DFT results

ordered WTaSi3.5Ge0.5 [I4mm, No. 107] by PBEsol -> min. optical phonon freq. at Γ (imag. as negative) 137.8 cm-1
1T-silicon ditelluride by LDA -> min. optical phonon freq. at Γ (imag. as negative) 83.47 cm-1
ordered ScSe0.5S0.5 [P63/mmc, No. 194] by PET-OMat-S (machine-learned potential) -> min. optical phonon freq. at Γ (imag. as negative) 101.0 cm-1
Rb3LaCl6 [R-3, No. 148] by WC -> min. optical phonon freq. at Γ (imag. as negative) 48.52 cm-1
HfTaCSb [P-6m2, No. 187] by PET-OMat-S (machine-learned potential) -> min. optical phonon freq. at Γ (imag. as negative) 56.58 cm-1
BS (boron monosulfide) [Fmm2, No. 42] by r2SCAN+D3(BJ) -> min. optical phonon freq. at Γ (imag. as negative) 199.6 cm-1
ordered Ga0.5Al0.5As [Pmn21, No. 31] by r2SCAN -> min. optical phonon freq. at Γ (imag. as negative) 66.32 cm-1, κl,avg (300 K) 37.37 W/(m·K), directionally averaged lattice thermal conductivity at 300 K without isotope scattering 37.98 W/(m·K) [measured: Ga0.5Al0.5As (alloy, F-43m): thermal conductivity = 11 W/(m K) (alloy)]
Hg5S2SeTe2 [R3m] by r2SCAN -> min. optical phonon freq. at Γ (imag. as negative) 14.97 cm-1
Ta2VFeCo2 [C2/m] by HSE06 -> min. optical phonon freq. at Γ (imag. as negative) 89.38 cm-1
YPd2Ge2 [I4/mmm] by optB88-vdW -> min. optical phonon freq. at Γ (imag. as negative) 54.79 cm-1
Mg2Y6Ga3Si [I4mm, No. 107], -2.4% biaxial strain in the (001) plane, other dimensions held by MACE-MPA-0 (machine-learned potential) -> min. optical phonon freq. at Γ (imag. as negative) 69.19 cm-1
Ba2ScBiO6 [R-3, No. 148] by HSE06 (remark: doubtful) -> min. optical phonon freq. at Γ (imag. as negative) 27.87 cm-1